Simulation summary

Calculations on SnZrS<sub>4</sub> [P-3m1, trigonal] with rev-vdW-DF2 yield a calculated band gap of 0.79 eV.
Calculations on HfSi3O8 [C2/m] with DFT-PBE yield an electron effective mass of 0.76 m₀.